Computed values

When Sr2FeO3Br [P4/nmm, No. 129] (bands: r2scan) is calculated with constrained RPA (on r²SCAN's bands without spin), the partially screened Coulomb interaction U of the frontier d bands (cRPA) is 4.0 eV, the constrained-RPA Hund's rule coupling in the frontier d manifold is 0.42 eV, the correlation strength U/W of the frontier d bands from constrained RPA is 0.82 and the ion-to-ion electron-transfer cost over the orbitals' spread due to hopping is 5.35.

When CaNiSi2O6 [C2/c, No. 15] is calculated with constrained RPA (on PBEsol's bands without spin), the partially screened Coulomb interaction U of the frontier d bands (cRPA) is 4.1 eV, the constrained-RPA Hund's rule coupling in the frontier d manifold is 0.57 eV, the correlation strength U/W of the frontier d bands from constrained RPA is 8.20 and the ion-to-ion electron-transfer cost over the orbitals' spread due to hopping is 9.30.

When Cr2O5 (dichromium pentoxide) [Pmmn, No. 59] (bands: r2scan) is calculated with constrained RPA (on r²SCAN's bands without spin), the partially screened Coulomb interaction U of the frontier d bands (cRPA) is 2.5 eV and the correlation strength U/W of the frontier d bands from constrained RPA is 1.49.

We ran constrained RPA (on PBEsol's bands without spin) on BaCuO2 (barium cuprate) [Cmcm, No. 63] and found that its partially screened Coulomb interaction U of the frontier d bands (cRPA) is 2.7 eV, its correlation strength U/W of the frontier d bands from constrained RPA is 2.93 and its ion-to-ion electron-transfer cost over the orbitals' spread due to hopping is 3.94.

We ran constrained RPA (on r²SCAN's bands without spin) on TiBr2F [Immm] (bands: r2scan) and found that its partially screened Coulomb interaction U of the frontier d bands (cRPA) is 4.3 eV, its constrained-RPA Hund's rule coupling in the frontier d manifold is 0.45 eV, its correlation strength U/W of the frontier d bands from constrained RPA is 2.67 and its ion-to-ion electron-transfer cost over the orbitals' spread due to hopping is 2.85.

We ran constrained RPA (on PBEsol's bands without spin) on calcite-type chromium(III) borate and found that its partially screened Coulomb interaction U of the frontier d bands (cRPA) is 3.4 eV, its constrained-RPA Hund's rule coupling in the frontier d manifold is 0.47 eV, its correlation strength U/W of the frontier d bands from constrained RPA is 3.09 and its ion-to-ion electron-transfer cost over the orbitals' spread due to hopping is 3.91.

We ran constrained RPA (on PBEsol's bands without spin) on K2MoO3F [I4mm, No. 107] and found that its partially screened Coulomb interaction U of the frontier d bands (cRPA) is 3.2 eV, its constrained-RPA Hund's rule coupling in the frontier d manifold is 0.26 eV, its correlation strength U/W of the frontier d bands from constrained RPA is 0.87 and its ion-to-ion electron-transfer cost over the orbitals' spread due to hopping is 1.01.

We ran constrained RPA (on PBEsol's bands without spin) on KLaTiTcO6 [P1, No. 1] (bands: pbesol) and found that its partially screened Coulomb interaction U of the frontier d bands (cRPA) is 1.9 eV, its constrained-RPA Hund's rule coupling in the frontier d manifold is 0.23 eV, its correlation strength U/W of the frontier d bands from constrained RPA is 1.18 and its ion-to-ion electron-transfer cost over the orbitals' spread due to hopping is 1.55.